When cubic Pd13Te3(100) deposited on rhombohedral silver indium oxide (01-12) is calculated with r²SCAN+rVV10 (remark: this method failed a lab check: work of separation), the W_sep is 1.42 J m⁻².

When interstitial hydrogen impurity at the interface between Au(001) and β-Ga2O3(100) (0.71×10¹⁴ per cm²) is calculated with DFT-r2SCAN (remark: an idealized interface; this method failed its lab check on Si and Ge), the ΔE_seg (bulk β-Ga2O3 → interface) is -0.74 eV, the segregation energy relative to bulk gold is -0.62 eV and the change in n-type Schottky barrier height (doped − undoped) is 0.04 eV.

When rhombohedral Ba2NF(01-12) deposited on hexagonal beryllium oxide (10-10) is calculated with r²SCAN+rVV10, the W_sep is 0.29 J m⁻², the shortest film–substrate distance is 3.09 Å and the interface dipole potential step ΔV is 0.15 eV.

When a film of CaAg on β-Ga2O3(010) is calculated with r²SCAN with HSE06 band edges (remark: this method failed its lab check), the Schottky barrier to the conduction band is 0.20 eV and the Schottky barrier to the valence band is 3.98 eV.